Computed values

Compound, Space group, System, Method, Remark, Result
bixbyite Y2O3, -, "Al atom occupying an Y lattice site paired with an Al atom occupying an Y lattice site, +1 charge state, spin-1/2, at Y sites with 6 and 6 O neighbors at average distances of 2.28 and 2.28 Å respectively, near-C1 symmetry", HSE06 hybrid DFT, "a lower, rearranged state exists", net spin on all the Al atoms -0.01 electrons; net spin on all the O atoms 1.03 electrons; net spin on all the Y atoms -0.01 electrons
β-Si3N4, P63/m, "Al on Si's site next to B on Si's site, charge -1, spin 1/2, about Cs symmetry", r²SCAN on HSE06 geometries, -, net spin on all the Al atoms 0.00 electrons; net spin on all the B atoms -0.01 electrons; net spin on all the N atoms 1.01 electrons; net spin on all the Si atoms 0.01 electrons
α-Al2O3, -, "interstitial Rh, net charge +2, spin state S = 1/2, defect symmetry ~Ci", HSE06 hybrid DFT, -, net spin on all the Al atoms -0.01 electrons; net spin on all the O atoms 0.29 electrons; net spin on all the Rh atoms 0.71 electrons
2H-AlN, -, "Zr atom occupying an Al lattice site, q = -1, S = 1, approx. C3v", DD-PBE0 on HSE06 geometries, -, net spin on all the Al atoms 0.45 electrons; net spin on all the N atoms 0.48 electrons; net spin on all the Zr atoms 1.08 electrons
diamond (C), -, "substitutional Al dopant paired with a substitutional N dopant, net charge -1, electron spin 1/2, roughly Cs local symmetry", r²SCAN on HSE06 geometries, -, net spin on all the Al atoms 0.00 electrons; net spin on all the C atoms 0.80 electrons; net spin on all the N atoms 0.20 electrons
HfZrO4, Pc, "Al on Zr's site next to W on Hf's site, polar orthorhombic phase, Hf and Zr in alternate (001) planes, charge 0, spin 1/2, about C1 symmetry", PBEsol on HSE06 geometries, -, net spin on all the Al atoms 0.00 electrons; net spin on all the Hf atoms 0.03 electrons; net spin on all the O atoms 0.25 electrons; net spin on all the W atoms 0.67 electrons; net spin on all the Zr atoms 0.05 electrons
4H-SiC, -, "Al atom occupying a Si lattice site paired with a Sc atom occupying a Si lattice site, 4H phase, S = 1/2 center at the Si h site and Si k site, net charge -1 e, local symmetry close to Cs", HSE06 hybrid DFT, -, net spin on all the Al atoms 0.01 electrons; net spin on all the C atoms 0.86 electrons; net spin on all the Sc atoms 0.10 electrons; net spin on all the Si atoms 0.03 electrons
wurtzite GaN, #186, "Al atom occupying a Ga lattice site paired with a Mn atom occupying a Ga lattice site, q = -1, S = 5/2, approximately C1 symmetry", DD-PBE0 on HSE06 geometries, -, net spin on all the Al atoms 0.01 electrons; net spin on all the Ga atoms 0.11 electrons; net spin on all the Mn atoms 4.53 electrons; net spin on all the N atoms 0.35 electrons
baddeleyite (ZrO2), -, "Al atom occupying a Zr lattice site paired with a F atom occupying an O lattice site, net charge +1, electron spin 1/2, host O site with 3 bonds to Zr averaging 2.09 Å, symmetry close to C1", r²SCAN on HSE06 geometries, "a lower, rearranged state exists", net spin on all the Al atoms 0.00 electrons; net spin on all the F atoms 0.00 electrons; net spin on all the O atoms 1.03 electrons; net spin on all the Zr atoms -0.03 electrons